Sb3AlNAs3 [Cm], biaxially strained by +3% in the (001) plane
functional: SOGGA
strain energy per atom: 8.863 meV atom⁻¹
direction-averaged in-plane stress σ_ip (positive for tension): 1.994 GPa

Be5MgS4Te2 [P3m1]
functional: PBEsol
remark: without LO-TO splitting
ω_max(Γ): 629 cm-1

B4P3N [Imm2]
functional: RPA@r2SCAN
remark: doubtful: the cell and its end members may not have kept one structure
mixing enthalpy with respect to Fmm2 BN and Fmm2 BP: 186.4 meV atom⁻¹

aluminum monosulfide [P63/mmc], using the GaS cell parameters
functional: sX-LDA
calculated bandgap energy: 1.7 eV

ordered Cs0.5K0.5CdP [P-3m1]
functional: PET-OMat-S (machine-learned potential)
remark: without LO-TO splitting
ω_max(Γ): 252 cm-1

In2GeS [R-3m]
functional: HSE06
enthalpy of formation: -0.1 eV/atom

ordered Ga0.5Al0.5P0.75Sb0.25 [C2], external pressure of 1.5 GPa
functional: PET-OMat-S (machine-learned potential)
wavenumber of the lowest-lying optical phonon at the Brillouin zone centre (negative if imaginary): 86.32 cm-1

KTlPb2Cl6 [R3]
functional: PET-MAD-S 1.6 (machine-learned potential)
wavenumber of the lowest-lying optical phonon at the Brillouin zone centre (negative if imaginary): 39.24 cm-1